Calculated properties

When monoclinic Ga5AlN2As4 in Cm (uniaxial [001] strain of -1.5%) is calculated with r2SCAN, the strain-induced change in total energy is 2.019 meV atom⁻¹ and the σ (uniaxial, tension positive) is -2.366 GPa. We ran PET-MAD-S 1.6 (machine-learned potential) on NbWMn4 in P-3m1 (+1% biaxial strain in the (0001) plane) and found that its strain-induced change in total energy is 2.649 meV atom⁻¹ and its ⟨σ∥⟩ (tension positive) is 3.270 GPa. When Ba2LaRuO6 in R-3 (-0.8% uniaxial strain along [1-100]) is calculated with SevenNet-l3i5 (machine-learned potential), the strain-induced change in total energy is -0.220 meV atom⁻¹ and the σ (uniaxial, tension positive) is -0.006 GPa. We ran PET-OMat-S (machine-learned potential) on tetragonal V3Ta5 in P4/mmm (-1% isotropic strain within the (001) plane) and found that its strain-induced change in total energy is 1.960 meV atom⁻¹ and its ⟨σ∥⟩ (tension positive) is -1.910 GPa. When trigonal InAlWO6 in P-31c (-2.4% isotropic strain within the (11-20) plane) is calculated with MACE-MPA-0+D3(BJ) (machine-learned potential), the strain-induced change in total energy is 12.05 meV atom⁻¹ and the ⟨σ∥⟩ (tension positive) is -7.433 GPa. We ran r2SCAN on rhombohedral perovskite LaGaO3 ([0001], [1-100] shear strain component = +3.6%) and found that its strain-induced change in total energy is 4.029 meV atom⁻¹ and its σ_shear is 3.038 GPa. When monoclinic Ga7AlAs2Sb6 in Pm (biaxially strained by +2.4% in the (001) plane, cell otherwise fixed) is calculated with r2SCAN, the strain-induced change in total energy is 11.14 meV atom⁻¹ and the ⟨σ∥⟩ (tension positive) is 2.702 GPa. When In2Al2STe3 in P3m1 (+2% biaxial strain in the (0001) plane) is calculated with rev-vdW-DF2, the strain-induced change in total energy is 5.483 meV atom⁻¹ and the ⟨σ∥⟩ (tension positive) is 1.370 GPa. When rhombohedral La4Ag2PbGa in R-3m (uniaxial [11-20] strain of +3.6%) is calculated with MACE-MPA-0 (machine-learned potential), the strain-induced change in total energy is 5.341 meV atom⁻¹ and the σ (uniaxial, tension positive) is 1.691 GPa. When orthorhombic In3GaAs4 in Amm2 (+4.5% isotropic strain within the (001) plane) is calculated with r²SCAN50, the strain-induced change in total energy is 45.83 meV atom⁻¹ and the ⟨σ∥⟩ (tension positive) is 5.436 GPa. When monoclinic In2Ga2P3As in Pm (-0.75% isotropic strain within the (001) plane) is calculated with optB88-vdW, the strain-induced change in total energy is 1.091 meV atom⁻¹ and the ⟨σ∥⟩ (tension positive) is -0.961 GPa. We ran PBEsol on monoclinic Ag2ZnSiO4 in Pc (+0.5% isotropic strain within the (010) plane) and found that its strain-induced change in total energy is 0.266 meV atom⁻¹ and its ⟨σ∥⟩ (tension positive) is 0.776 GPa.